First-principles data

Formula, Space group, System, Method, Result
Ta2CN, P-6m2, "(11-20) surface, 7.4 Å film", DFT-r2SCAN, vacuum work function 4.5 eV
orthorhombic ordered Cs2MgPbAs1.5P0.5, "Fmm2, no. 42", -, DFT-r2SCAN, electronic density of states near the Fermi level (within about 0.4 eV) 0.192 states/eV per atom; mixing enthalpy with respect to P-4m2 Cs2MgPbP2 and P-4m2 Cs2MgPbAs2 0.322 meV/atom
ordered Mg0.5Hg0.5S, -, "(010) slab, ≈9-Å-thick layer, indices in the ordered crystal's lattice basis", DFT-PBEsol, a 7.041 Å; cell length b 7.097 Å; avg. NN distance r_NN 2.416 Å; thickness d from the bottommost to the topmost atom 8.009 Å
rhombohedral aluminum zirconium carbide (Al4Zr2C5), "R-3m, no. 166", -, SCAN, electronic density of states near the Fermi level (within about 0.4 eV) 0.152 states/eV per atom